Simulation summary

At the PBEsol level, the (100) GaScY surface (P4/nmm) (8.5 Å film) shows a surface energy of 1.25 J/m2.
At the PBEsol level, MnPd6Sb (P4/mmm) shows a net spin moment of 0.57 μB per atom.
According to PBEsol, Pd₃Ta (Pmmn) has a frequency of the lowest Γ-point optical mode (negative values denote imaginary frequencies) of 99.47 1/cm.
At the r2SCAN+D3(BJ)-ATM level, a neutral Zr vacancy in Zr2Nb5C3 (R-3m) (40-atom cell) shows a density of electronic states g(E) within roughly 0.4 eV on either side of the Fermi level of 0.680 states/eV per atom.
According to HISS, the (11-20) surface of Hg2Zn3SeTe4 (R3m) (4.4 Å film) has a calculated minimum vertical band gap of 2.810 eV.
According to SG4, the (11-20) ordered CdS₀.₇₅Te₀.₂₅ surface (R3m) (10.6 Å film) has a calculated minimum vertical band gap of 1.152 eV.
At the SevenNet-l3i5 (machine-learned potential) level, Zn₂CdS₂Te (P3m1) shows a V/N of 25.4 Å^3/atom.
At the r2SCAN+D4 level, AlLuH₅F (I4mm) (remark: doubtful: it includes the strain energy of another functional's geometry) shows a ΔHf of -0.84 eV atom⁻¹.